First-principles data

Bi$_2$Po$_3$ in #12 was studied in r2SCAN+D4, where its computed band gap of the free-standing monolayer equals 0.86 eV.

Within the study of doping limits (r2SCAN, against HSE06's band edges), Sr$_3$Zn$_2$Sc$_2$As$_2$O$_5$ in #139 is found to have a p-type pinning energy relative to the VBM of -0.40 eV and a CBM energy minus n-type Fermi-level pinning energy of 0.42 eV.

A (001)-oriented surface of CoCu₂SiS₄ in I4̄2m (slab: large) was studied in the study of adsorption in HSE06 (starting from r2SCAN+rVV10's structures), where its E$_{ads}$ of CO (HSE06) equals -0.60 eV.

Within r²SCAN, CuAlCl$_4$ in #112 is found to have a STH level depth of 0.68 eV and a stabilisation energy of the self-trapped hole relative to the delocalised hole of 0.26 eV.

Within r²SCAN, SrRu$_2$Si$_2$ in #139 is found to have a square root of the Fermi-surface average of v_F² of 4.16 10⁵ m/s, a plasma frequency along the a axis of 3.11 eV, a plasma frequency for light polarized along b of 3.11 eV and a plasma frequency along the c axis of 2.64 eV.

Within r²SCAN, Cu$_3$Be$_8$Zn in #160 is found to have an E$_{form}$ of -0.13 eV atom⁻¹.

Within r²SCAN, ZrNiSi in #62 is found to have a bulk elastic modulus of 173 GPa.

Within HSE06, MnPd$_{15}$PS$_{15}$ in #1 is found to have a computed bandgap energy of 0.65 eV.

Within r²SCAN, La$_2$RuSi$_3$ in #69 is found to have a magnetic moment of 0.00 μB per atom.

Within r²SCAN, the (1-21) Pb$_{12}$HgZr$_{11}$O$_{36}$ surface in #1 (remark: may be polar) is found to have a surface energy of 0.78 J m-2.

Within r²SCAN, KSc$_{22}$C$_{17}$ in #2 is found to have a magnetic moment of 0.00 μB per atom.

Within r2SCAN+rVV10, KPt$_3$Ga$_4$ in #123 is found to have an E$_{form}$ of -0.52 eV atom⁻¹.

Ge17Se2 in R-3m was studied in GGA-PBEsol, where its bulk elastic modulus equals 64 GPa.

Within r²SCAN, the (001) Sc$_3$RuC$_4$ surface in #71 is found to have a work function of 2.16 eV.

Within r2SCAN+rVV10, MgAl$_2$Sb$_4$I$_8$ in #164 is found to have a ρ of 4.69 g/cc, an E$_{hull}$ (compound itself excluded from the hull) of 52 meV per atom and an atomization energy per atom of 2.73 eV atom⁻¹.

Within r²SCAN, Y4Ir2CuAg in P4/mmm is found to have a ρ of 9.07 g/cc, an E$_{hull}$ (compound itself excluded from the hull) of 26 meV per atom, an atomization energy per atom of 5.30 eV atom⁻¹ and a density of states at the Fermi level of 0.57 per eV per atom.